BaSr2Tl3S3Cl3 in Cm, +2% biaxial strain in the (001) plane by DFT-r2SCAN -> longest center-to-vertex distance in the Sr coordination polyhedron 2.994 Å, strain perpendicular to the (001) plane -1.937 %